{"compound": "orthorhombic CdPt₂Ca₂", "space_group": "Immm", "method": "r²SCAN + Boltzmann transport", "remark": "this method missed its lab check", "electrical resistivity due to phonon scattering at 295 K, current along a [micro-ohm cm]": 8.74, "phonon-limited electrical resistivity along b at 295 K [micro-ohm cm]": 10.4, "electrical resistivity due to phonon scattering at 295 K, current along c [micro-ohm cm]": 14.1, "phonon-limited electrical resistivity at 295 K, averaged over directions [micro-ohm cm]": 10.7}
{"compound": "LaCu2Si2", "space_group": "I4/mmm", "method": "r²SCAN with spin–orbit coupling + Boltzmann transport", "remark": "the same calculation in r2SCAN missed its lab check", "electrical resistivity due to phonon scattering at 295 K, current along a [micro-ohm cm]": 13.1, "electrical resistivity due to phonon scattering at 295 K, current along c [micro-ohm cm]": 12.3, "phonon-limited electrical resistivity at 295 K, averaged over directions [micro-ohm cm]": 12.8}
{"compound": "orthorhombic InNi₂Lu₂", "space_group": "Cmmm", "system": "a < b setting", "method": "PBEsol + Boltzmann transport", "remark": "the same calculation in r2SCAN missed its lab check", "electrical resistivity due to phonon scattering at 295 K, current along a [micro-ohm cm]": 10.0, "phonon-limited electrical resistivity along b at 295 K [micro-ohm cm]": 31.8, "electrical resistivity due to phonon scattering at 295 K, current along c [micro-ohm cm]": 12.6, "phonon-limited electrical resistivity at 295 K, averaged over directions [micro-ohm cm]": 14.3}